First-principles data

According to EV93, K4H2O2BrCl [Pm] has a calculated VBM–CBM gap of 4.40 eV.

According to GGA-PBEsol, ScZrRu2 [#225] (remark: without LO-TO splitting) has a highest-frequency Γ mode without LO–TO splitting of 262 cm-1.

At the HSE level, Ni2Ga2Sn [P-3m1] (-4.5% biaxial strain in the (0001) plane) shows an electronic density of states near the Fermi level (within about 0.2 eV) of 0.213 states/eV per atom, an energy difference ΔE with respect to the unstrained lattice of 47.90 meV/atom and a mean biaxial stress (tension positive) of -10.73 GPa.

At the MACE-MPA-0 (machine-learned potential) level, SrZn2P2 [I4/mmm] shows a C44 of 1.05 GPa and a Poisson's ratio (Hill) of 0.400.